Within a learned potential, which relaxed it where DFT didn't, cubic ZnBe<sub>3</sub>Ni<sub>4</sub> (Im-3m) is found to have an equilibrium volume predicted by a machine-learned interatomic potential of 9.67 Å³/atom, a ΔE<sub>f</sub> (MLIP-only relaxation) of -0.324 eV atom⁻¹ and an energy above the hull after geometry optimization with a machine-learning force field alone of 95 meV/atom. Within a learned potential, which relaxed it where DFT didn't, monoclinic GeAs<sub>2</sub>Te<sub>2</sub> (C2/m) is found to have an equilibrium volume predicted by a machine-learned interatomic potential of 28.40 Å³/atom, a ΔE<sub>f</sub> (MLIP-only relaxation) of 0.029 eV atom⁻¹ and an energy above the hull after geometry optimization with a machine-learning force field alone of 64 meV/atom. Within a learned potential, which relaxed it where DFT didn't, orthorhombic TaTi<sub>2</sub>B (Cmcm) is found to have an equilibrium volume predicted by a machine-learned interatomic potential of 14.42 Å³/atom, a ΔE<sub>f</sub> (MLIP-only relaxation) of -0.356 eV atom⁻¹ and an energy above the hull after geometry optimization with a machine-learning force field alone of 87 meV/atom. Within a learned potential, which relaxed it where DFT didn't, tetragonal CaBa<sub>2</sub>Si (P4/nmm) is found to have an equilibrium volume predicted by a machine-learned interatomic potential of 40.23 Å³/atom, a ΔE<sub>f</sub> (MLIP-only relaxation) of -0.321 eV atom⁻¹ and an energy above the hull after geometry optimization with a machine-learning force field alone of 44 meV/atom. Within a learned potential, which relaxed it where DFT didn't, Ba2SrRhAl (P4/nmm) is found to have an equilibrium volume predicted by a machine-learned interatomic potential of 37.63 Å³/atom, a ΔE<sub>f</sub> (MLIP-only relaxation) of -0.323 eV atom⁻¹ and an energy above the hull after geometry optimization with a machine-learning force field alone of 133 meV/atom. tetragonal Tc<sub>2</sub>LiB<sub>2</sub> (P4/mbm) was studied in a learned potential, which relaxed it where DFT didn't, where its equilibrium volume predicted by a machine-learned interatomic potential equals 9.67 Å³/atom, its ΔE<sub>f</sub> (MLIP-only relaxation) equals -0.349 eV atom⁻¹ and its energy above the hull after geometry optimization with a machine-learning force field alone equals -40 meV/atom. Within a learned potential, which relaxed it where DFT didn't, rhombohedral GaHg<sub>8</sub>Lu (R-3m) is found to have an equilibrium volume predicted by a machine-learned interatomic potential of 22.11 Å³/atom, a ΔE<sub>f</sub> (MLIP-only relaxation) of -0.133 eV atom⁻¹ and an energy above the hull after geometry optimization with a machine-learning force field alone of 56 meV/atom. Within a learned potential, which relaxed it where DFT didn't, hexagonal Rh<sub>4</sub>YSi<sub>6</sub> (P-6m2) is found to have an equilibrium volume predicted by a machine-learned interatomic potential of 14.59 Å³/atom, a ΔE<sub>f</sub> (MLIP-only relaxation) of -0.728 eV atom⁻¹ and an energy above the hull after geometry optimization with a machine-learning force field alone of 111 meV/atom. cubic PdRuY<sub>2</sub> (Fm-3m) was studied in a learned potential, which relaxed it where DFT didn't, where its equilibrium volume predicted by a machine-learned interatomic potential equals 20.03 Å³/atom, its ΔE<sub>f</sub> (MLIP-only relaxation) equals -0.645 eV atom⁻¹ and its energy above the hull after geometry optimization with a machine-learning force field alone equals 34 meV/atom. tetragonal Cu<sub>4</sub>Y<sub>5</sub>Ca (P4/mmm) was studied in a learned potential, which relaxed it where DFT didn't, where its equilibrium volume predicted by a machine-learned interatomic potential equals 23.80 Å³/atom, its ΔE<sub>f</sub> (MLIP-only relaxation) equals -0.143 eV atom⁻¹ and its energy above the hull after geometry optimization with a machine-learning force field alone equals 50 meV/atom. Within a learned potential, which relaxed it where DFT didn't, tetragonal Rh<sub>2</sub>BaP<sub>2</sub> (P4/mmm) is found to have an equilibrium volume predicted by a machine-learned interatomic potential of 19.03 Å³/atom, a ΔE<sub>f</sub> (MLIP-only relaxation) of -0.858 eV atom⁻¹ and an energy above the hull after geometry optimization with a machine-learning force field alone of 157 meV/atom. Within a learned potential, which relaxed it where DFT didn't, rhombohedral Be<sub>2</sub>Sc<sub>3</sub>Si<sub>2</sub>As (R-3m) is found to have an equilibrium volume predicted by a machine-learned interatomic potential of 16.07 Å³/atom, a ΔE<sub>f</sub> (MLIP-only relaxation) of -0.821 eV atom⁻¹ and an energy above the hull after geometry optimization with a machine-learning force field alone of 14 meV/atom.